{"compound": "CaZrSb", "space_group": "P4/nmm", "method": "the learned potential PET-MAD, at its own relaxed structure and not DFT's", "volume after relaxation with a machine-learning potential only [Å^3/atom]": 26.67, "formation energy after relaxation with a machine-learned potential only [eV per atom]": -0.913, "MLIP hull distance at the MLIP-optimized geometry [meV/atom]": 16}